diffusion of the interstitial H along the Σ13 (510)[001] symmetric tilt grain boundary in diamond-cubic Si, charge 0 | GGA-PBEsol (remark: not checked against measurements; a filled level lies in the conduction band, so the defect's own charge may not be the cell's) | migration barrier along the easiest direction, referenced to bulk: 0.15 eV | migration barrier in the easiest direction minus the bulk's, plus the segregation energy: -0.40 eV